First-principles data

## MgHgCd₂S₄ [#121]
r2SCAN meta-GGA results
r2SCAN electron-phonon coupling constant λ at a doping of 0.1 holes per atom: 0.26
logarithmic average frequency of the Eliashberg function α²F(ω) from r2SCAN with 0.1 doped holes per atom: 8.3 meV
superconducting T_c from an anisotropic r2SCAN calculation at a hole concentration of 0.1 per atom: 0.0 K
SC transition temperature (r2SCAN, hole-doped, 0.1 h⁺/atom): 0.0 K

## BeAl₂Te₄ [#82]
r2SCAN meta-GGA results
r2SCAN electron-phonon coupling constant λ at a doping of 0.1 holes per atom: 0.45
logarithmic average frequency of the Eliashberg function α²F(ω) from r2SCAN with 0.1 doped holes per atom: 10.1 meV
superconducting T_c from an anisotropic r2SCAN calculation at a hole concentration of 0.1 per atom: 0.7 K
SC transition temperature (r2SCAN, hole-doped, 0.1 h⁺/atom): 0.6 K